Computed values

## Ba2Si5N8 [Pmn21, No. 31], point defect La(Ba), 2a site, fractional coordinates 0, 0.12, 0, growth limit where the defect forms most readily
r2SCAN with HSE06 band edges results
remark: further charges may be stable
formation energy in the +1 charge state with the Fermi level at the valence band maximum: -2.28 eV

## zinc sulfide (ZnS) [P3m1, No. 156], point defect S(Zn), 1b position, fractional coordinates 1/3, 2/3, 0.13
r2SCAN with HSE06 band edges results
(2+/+) charge transition level above the VBM: 0.35 eV
(2+/+) charge transition level below the CBM: 3.03 eV
(+/0) charge transition level above the VBM: 0.76 eV
(+/0) charge transition level below the CBM: 2.63 eV
(0/−) charge transition level above the VBM: 1.97 eV
(0/−) charge transition level below the CBM: 1.42 eV